Simulation summary

We ran r²SCAN on monoclinic Rh1 Si1 in P21/c and found that its interband imaginary permittivity ε″ at 0.5 eV is 0.82, its interband imaginary permittivity ε″ at 0.75 eV is 9.9, its interband imaginary permittivity ε″ at 1 eV is 20, its interband imaginary permittivity ε″ at 1.25 eV is 28, its interband imaginary permittivity ε″ at 1.5 eV is 24 and its interband imaginary permittivity ε″ at 2 eV is 20. When tetragonal Fe2 Pt9 Sc1 in P4/mmm is calculated with r²SCAN, the Sc 3d contribution to N(EF) in states per eV per Sc atom is 0.16, the Fe 3d contribution to N(EF) in states per eV per Fe atom is 0.29 and the Pt 5d contribution to N(EF) in states per eV per Pt atom is 0.72.